Compound; Symmetry; Case; Theory; Remark; Work function [eV]
PtCuAl4; C2/m; (001) facet, 21.1 Å film; HSE; -; 4.46
CoPtGe4; R-3m; (11-20) facet, 4.1 Å film; r²SCAN; -; 4.55
VPd; P4/nmm; (100) facet, 18.3 Å film; GGA-PBEsol; -; 4.31
TaMoS2Se2; P2/m; atomically thin sheet, 3 layers; rev-vdW-DF2; doubtful; 6.06
FeRh5Ga4; P4/mmm; (110) facet, 8.4 Å film; r²SCAN; -; 4.88
SrRuSi3; I4mm; (100) facet, 8.4 Å film; r²SCAN+SOC; -; 3.56
CrB-type YGe; Cmcm; (110) facet, 11.8 Å film; mBEEF; -; 2.41
Y3Ni2CuAl3; -; (10-10) film, about 12 Å thick (on the ordered crystal's own axes), with Er for the outermost Y; GGA-PBEsol; -; 3.00
TiAuAl; -; (11-20) film, about 9 Å thick; r²SCAN; -; 4.66
Sc6S5; C2/m; (110) surface, 5.2 Å film; r²SCAN+D3(BJ); -; 2.89
Ti3Ga; Pmmn; (100) facet, 4.6 Å film; MS-B86bl; -; 4.29
RhAuCuZn; F-43m; (110) surface, 8.5 Å film; GGA-PBEsol; -; 4.95
Ni3AuInBi; P3m1; (11-20) facet, 4.4 Å film; HSE; -; 4.37
La3Pd2CuIn3; P-62m; (10-10) facet, 6.6 Å film; GGA-PBEsol; -; 2.75
BaAgSi; P63/mmc; (11-20) facet, 4.4 Å film; GGA-PBEsol; -; 3.05
Zr3NbPd2; -; (110) surface slab, about 10 Å thick ({110} on the underlying cubic axes); r²SCAN; -; 3.91
Sc6AgTe2; P-62m; (10-10) surface, 6.7 Å film; GGA-PBEsol; -; 3.38
MnFe3PtPd; -; (110) film, about 8 Å thick (on the ordered crystal's own axes), with Ti for the outermost Mn; r²SCAN; doubtful; 4.69
BaNi3; R-3m; (11-20) facet, 10.2 Å film; r²SCAN+rVV10; doubtful: the cells may be in different spin or electronic states, so their differences needn't come from the stated change; 3.05
ScVSb; -; (001) surface slab, about 13 Å thick (on the ordered crystal's own axes), with Y for the outermost Sc; AM05; -; 2.99
V2Ga; -; (110) film, about 11 Å thick, with Sn for the outermost Ga; DFT-LDA; doubtful; 4.82
Ta5NbMo6; Immm; (001) facet, 13.5 Å film; r²SCAN; -; 4.66
Sc6As2S; C2/m; (010) surface, 3.7 Å film; BEEF-vdW; -; 3.09
ZrCo2Ni4; I4/mmm; (101) surface, 3.7 Å film; BEEF-vdW; -; 5.14
TiPtAu; I4mm; (110) surface, 7.1 Å film; r²SCAN+SOC; -; 4.78
MnIr3; Pm-3m; (111) surface, 4.4 Å film; vdW-DF-cx; -; 4.76
Sc5Co4Pd; P4/mmm; (110) facet, 6.5 Å film; vdW-DF2; -; 3.48
V2Pd3; Cmcm; (110) surface, 8.9 Å film; GGA-PBEsol; -; 4.06
Co5Si; P4/mmm; (110) facet, 5.4 Å film; HISS; doubtful: the cells may be in different spin or electronic states, so their differences needn't come from the stated change; 4.15
Ir2Zn2B; P4/mbm; (100) facet, 8.5 Å film; GGA-PBEsol; -; 4.45
ordered Hf0.6Zr0.4S1.6Te0.4; -; atomically thin sheet; GGA-PBEsol; -; 5.10
Ca3PdIn3Sn2; P-62m; (10-10) facet, 13.1 Å film; GGA-PBEsol; -; 3.46